DFT results

TASK on r2SCAN geometries run on ZnO (P63mc) with Sb on 1.39% of the Zn sites (5.9×10²⁰ cm⁻³), periodic array of neutral dopants, at the undoped r2SCAN lattice, site symmetry 3m, no spin-orbit coupling (remark: not checked against measurements; another form is close in energy, and other methods may prefer it) finished: Fermi level relative to the conduction band minimum of the undoped host at the same electron concentration with a jellium background = 0.793 eV
HSE06 hybrid DFT run on O_i defect in amorphous In-Ga-Zn oxide, cation ratio In:Ga:Zn = 4:1:1, at a site where it rests at charge 0 as a peroxide ion, with O bonded to In at 2.12 Å, In at 2.29 Å, and O bonded to Ga at 2.07 Å, In at 2.17 Å, In at 2.49 Å (remark: a learned potential made the glass; not checked against measurements, and a related check on crystals missed; a single hole may be bound too weakly; one site in one model) finished: E_c − ε(0/-1) = 0.53 eV, ε(0/-1) − E_v = 1.70 eV
r2SCAN meta-GGA run on an extra B atom in amorphous Ti42C17N41, relaxed from the largest voids, mean over sites (remark: a learned potential made the glass) finished: Bader charge of B at its equilibrium site = 1.96 e, V_B(B), relaxed site = 3.2 Å3, on-site magnetic moment of boron in its relaxed configuration = 0.0 μ_B, d_NN of B at its relaxed site = 1.46 Å
r2SCAN+rVV10 run on anatase TiO2 with 2 In for Ti and 2 F for O in 8 formula units, lowest arrangement found, stress-free, space group P-421m (remark: not checked against measurements) finished: smallest of the lattice parameters a, b and c = 3.808 Å, intermediate unit-cell dimension = 3.808 Å, max(a, b, c) = 10.199 Å, formula-unit volume = 36.98 Å3, maximum atomic offset with respect to the ideal structure = 0.52 Å